Simulation summary

r2SCAN meta-GGA run on SrLaPd2As2 (space group P-3m1) finished: magnitude of the La quadrupole coupling constant = 4.78 MHz, highest ν_NQR(La) = 1.02 MHz, electric field gradient Vzz at As = -10.2 ×10²¹ V/m², ηQ(As) = 0.00, magnitude of the As quadrupole coupling constant = 76.5 MHz, highest ν_NQR(As) = 38.2 MHz
r2SCAN meta-GGA run on rhombohedral NaBiF6 (space group R-3) finished: magnitude of the Bi quadrupole coupling constant = 28.7 MHz, highest ν_NQR(Bi) = 4.79 MHz, electric field gradient Vzz at F = 17.7 ×10²¹ V/m², ηQ(F) = 0.04
r2SCAN+rVV10 run on orthorhombic NiTiTe2 (space group Cmce) finished: magnitude of the Ti quadrupole coupling constant = 23.9 MHz, highest ν_NQR(Ti) = 5.09 MHz
r2SCAN meta-GGA run on orthorhombic CrRuRh2 (space group Pmm2) finished: magnitude of the Ru quadrupole coupling constant = 14.5 MHz, highest ν_NQR(Ru) = 4.21 MHz
r2SCAN meta-GGA run on orthorhombic SrGa2Al4 (space group Cmmm) finished: magnitude of the Ga quadrupole coupling constant = 9.77 MHz, highest ν_NQR(Ga) = 5.15 MHz
r2SCAN meta-GGA run on monoclinic Zr2Ni6Zn (space group C2/m) finished: magnitude of the Zn quadrupole coupling constant = 12.3 MHz, highest ν_NQR(Zn) = 3.43 MHz
r2SCAN meta-GGA run on SrBiRhO6 (space group P-31c) finished: magnitude of the Bi quadrupole coupling constant = 179 MHz, highest ν_NQR(Bi) = 29.8 MHz, electric field gradient Vzz at Rh = -4.48 ×10²¹ V/m², ηQ(Rh) = 0.08, electric field gradient Vzz at O = -8.25 ×10²¹ V/m², ηQ(O) = 0.84
r2SCAN+rVV10 run on rhombohedral Rb3Na3MgI8 (space group R-3m) finished: magnitude of the Na quadrupole coupling constant = 0.506 MHz, highest ν_NQR(Na) = 0.256 MHz, electric field gradient Vzz at Mg = 0.105 ×10²¹ V/m², ηQ(Mg) = 0.00, magnitude of the Mg quadrupole coupling constant = 0.506 MHz, highest ν_NQR(Mg) = 0.152 MHz
r2SCAN meta-GGA run on monoclinic Hf6As2S (space group C2/m) finished: magnitude of the S quadrupole coupling constant = 2.26 MHz, highest ν_NQR(S) = 1.25 MHz
r2SCAN+U run on cubic Ba2MnPuO6 (space group Fm-3m) finished: magnitude of the Mn quadrupole coupling constant = 2.44 MHz, highest ν_NQR(Mn) = 0.710 MHz, electric field gradient Vzz at O = 6.77 ×10²¹ V/m², ηQ(O) = 0.01, magnitude of the O quadrupole coupling constant = 4.19 MHz, highest ν_NQR(O) = 1.26 MHz
r2SCAN+U run on monoclinic MgVSi2O6 (space group C2/c) finished: magnitude of the V quadrupole coupling constant = 0.924 MHz, highest ν_NQR(V) = 0.198 MHz, electric field gradient Vzz at Si = -3.84 ×10²¹ V/m², ηQ(Si) = 0.44
r2SCAN meta-GGA run on monoclinic Zr2Au3Al2 (space group C2/m) finished: magnitude of the Al quadrupole coupling constant = 3.82 MHz, highest ν_NQR(Al) = 1.05 MHz
r2SCAN meta-GGA run on tetragonal Sr2NiRh4As3 (space group P-4m2) finished: magnitude of the Ni quadrupole coupling constant = 9.84 MHz, highest ν_NQR(Ni) = 4.92 MHz
r2SCAN meta-GGA run on orthorhombic Ni2Pd6Zn (space group Fmmm) finished: magnitude of the Zn quadrupole coupling constant = 2.87 MHz, highest ν_NQR(Zn) = 0.861 MHz
r2SCAN meta-GGA run on tetragonal Sc2Pd2Bi (space group P4/mbm) finished: magnitude of the Pd quadrupole coupling constant = 112 MHz, highest ν_NQR(Pd) = 32.8 MHz, electric field gradient Vzz at Bi = 18.3 ×10²¹ V/m², ηQ(Bi) = 0.00, magnitude of the Bi quadrupole coupling constant = 187 MHz, highest ν_NQR(Bi) = 31.2 MHz
r2SCAN meta-GGA run on monoclinic LaCrO4(OH) (space group P2_1/c) finished: magnitude of the Cr quadrupole coupling constant = 3.47 MHz, highest ν_NQR(Cr) = 1.96 MHz, electric field gradient Vzz at H = 4.25 ×10²¹ V/m², ηQ(H) = 0.02, magnitude of the H quadrupole coupling constant = 0.294 MHz, highest ν_NQR(H) = 0.222 MHz